| Crystal | Space group | System | Theory | Remark | Result |
|---|---|---|---|---|---|
| C₆H₁₁NS₅ | P1 | - | rVV10 | - | energy of formation -0.09 eV/atom |
| MnNiO₇V₂ | C2 | -1.5% uniaxial strain along [001] | HSE06 | not the ground state; doubtful: it relaxed to a cell whose proportions differ from the given one's by over 8% | calculated band gap 3.07 eV |
| AgCo₄Sn₅ | P4/mmm | - | PET-OMat-S (machine-learned potential) | - | volume 17.2 Å³/atom |
| TiGe3 | Cmcm | - | PBEsol | - | volume 16.4 Å³/atom |
| Ti2SiAsTe2 | P-4m2 | - | LDA | - | energy of formation -0.70 eV/atom |
| Au₃MoNi | C2/c | - | PET-OMat-S (machine-learned potential) | - | energy of formation 0.22 eV/atom |
| B₄Mg | Pnma | +3.6% biaxial strain in the (001) plane | MS-PBEl | - | energy relative to the unstrained cell 21.01 meV/atom; mean in-plane stress, positive in tension 10.15 GPa |
| Fe₂N | Pbcn | - | PET-OMat-S (machine-learned potential) | - | energy relative to the P-31m structure -7.45 meV/atom |
| Au₃Ca₂Cd₂Pd | P3m1 | - | optB88-vdW | doubtful: it includes the strain energy of another functional's geometry | energy of formation -0.66 eV/atom |
| Ag₂Au₉Ni | C2/m | - | MACE-MPA-0 (machine-learned potential) | - | volume 17.5 Å³/atom |
| triclinic Ag₂Mo₂O₇ | - | +1% biaxial strain in the (100) plane | HSE06 | - | mean electron mass 2.16 m_e |
| Al₃BP₄ | Amm2 | - | HSE06 | - | density 2.470 g/cm³; mean distance to the nearest neighbour 2.180 Å; lattice constant a 3.685 Å; lattice constant b 7.431 Å; lattice constant c 10.59 Å; mean distance from the B site to its 4 nearest neighbours 2.109 Å |
| Ir3Ni3Cd2 | Pmmm | - | r2SCAN+rVV10 | - | density of states within about 0.2 eV of the Fermi level 1.078 states/eV per atom; spin polarisation near the Fermi level -16.41 %; largest spin moment on one atom 0.603 μB |
| InPd₂Sr | Pmmn | - | WC | - | density of states within about 0.2 eV of the Fermi level 0.365 states/eV per atom |
| SiC2N4 | Pn-3m | +2% biaxial strain in the (001) plane | vdW-DF2 | - | mean electron mass 0.82 m_e |
| AsBN₄Si | R3 | - | r2SCAN | - | hole mass (harmonic mean over directions) 1.309 m_e |
| AgAuSiSSe2 | P21 | - | r2SCAN+D3(BJ) | doubtful: it includes the strain energy of another functional's geometry | energy of formation -0.29 eV/atom |
| NbO₆Rb₂Ta | Imm2 | +1.12% shear strain between [010] and [100] | TASK | doubtful | hole mass (harmonic mean over directions) 1.701 m_e |
| CoMo₂ | I4/mcm | - | EAM (force field) | - | volume 14.3 Å³/atom |
| CdLi₂S₂Se₂Si | Cc | - | PBEsol | - | hole mass (harmonic mean over directions) 0.826 m_e; median energy of the optical transitions 5.873 eV; energy relative to the Fmm2 order -1.785 meV/atom |
| C₂Cr₃N₂Ti | C2/m | - | r2SCAN | - | mean distance from the Ti site to its 6 nearest neighbours 2.096 Å |
| Al₃BN₂Sb₂ | Pm | - | rVV10 | - | volume 17.4 Å³/atom |
| CaCu₃O₆Sn₂ | P4mm | - | LDA | - | volume 14.2 Å³/atom |
| Hf2CoCu3Al2 | P3m1 | -1.6% uniaxial strain along [11-20] | r2SCAN+rVV10 | - | density of states within about 0.2 eV of the Fermi level 0.476 states/eV per atom; energy relative to the unstrained cell 2.568 meV/atom; uniaxial stress, positive in tension -3.503 GPa |
| Se₃TeTiW | P-3m1 | - | r2SCAN+rVV10 | - | volume 22.8 Å³/atom |
| Ba3ZrTi2O9 | Amm2 | at 12 GPa | r2SCAN-L | - | mean electron mass 0.66 m_e |
| CuAg3Cd2Ge2S2Te6 | P1 | at 8 GPa | HSE06 | - | density 6.941 g/cm³; mean distance to the nearest neighbour 2.434 Å; longest distance from Cd to its first shell of neighbours 2.896 Å; change in volume -17.92 % |
| HfMnIr2 | Fm-3m | - | AM05 | - | net moment 1.21 μB/atom |
| Se₇Sr₃V₂ | I4/mmm | at 4.5 GPa | PET-OMat-S (machine-learned potential) | - | volume 23.9 Å³/atom |
| V₄W | I4/m | - | HSE06 | - | calculated band gap 0.00 eV |
| Cs2KYBr6 | Fm-3m | +3.6% biaxial strain in the (001) plane, other dimensions held | PBEsol | doubtful | hole mass (harmonic mean over directions) 1.889 m_e |
| CdCu₂GeTe₄ | I-4 | - | HSE06 | - | calculated smallest direct gap 0.553 eV; hole mass (harmonic mean over directions) 0.151 m_e |